When the (100) surface of Zr2AuAg [I4/mmm] (8.5 Å film) is calculated with r²SCAN, the mean distance to the closest neighbouring atom is 2.911 angstrom, the z_max − z_min of the slab's atomic positions is 6.467 angstrom and the min. internuclear distance is 2.898 angstrom.

When the (100) surface of Fe2CoPt [I-4m2] (7.2 Å film) is calculated with HISS (remark: doubtful: it includes the strain energy of another functional's geometry), the surface energy γ is 1.5 J/m2.

When a neutral Ga-on-Pt antisite in Mg3Pt2PdGa3 [P31m] (27-atom cell) is calculated with OFR2, the DOS near EF (about ±0.4 eV) is 0.344 states/eV per atom.

We ran r²SCAN on Sr2Au6AgZn [C2/m] and found that its unit-cell parameter a is 12.76 angstrom, its length of lattice vector b is 5.494 angstrom and its c is 9.104 angstrom.

We ran r²SCAN on Ca2ScAg3 [P4/mmm] and found that its unit-cell parameter a is 3.564 angstrom and its c is 10.92 angstrom.

We ran r²SCAN on a neutral scandium vacancy (next to 1 Cu and 1 Ru) in Sc8RuCu2 [P-1] (33-atom cell) and found that its maximum atomic displacement in the host lattice is 2.671 angstrom.

When a zirconium substitutional on yttrium (site 1 of 2) in LaY4In5 [P4/mmm] (1 in 16) is calculated with r²SCAN, the unit-cell parameter a is 3.755 angstrom, the c is 19.19 angstrom, the average bond length at the dopant site (8 nearest neighbors) is 3.138 angstrom and the relative variation of the volume per atom is -0.972 %.

When KInCl3 [R-3] is calculated with MACE-MPA-0 (machine-learned potential), the formation energy is -1.5 eV atom⁻¹.

We ran GGA-PBEsol on HfTi2SiC4 [P3m1] and found that its formation energy is -0.2 eV atom⁻¹.

When a neutral tantalum vacancy (next to 2 Mo, 6 Ta and 6 W) in Ta5W5Mo2 [C2/m] (36-atom cell) is calculated with r2SCAN+D3(BJ)-ATM, the DOS near EF (about ±0.4 eV) is 0.613 states/eV per atom.

When Ni2BiS [Pmma] is calculated with LDA (remark: doubtful: it includes the strain energy of another functional's geometry), the formation energy is -0.3 eV atom⁻¹.

When the (110) surface of CuSbTe [Pnma] (8.2 Å film) is calculated with GGA-PBEsol, the surface energy γ is 0.5 J/m2.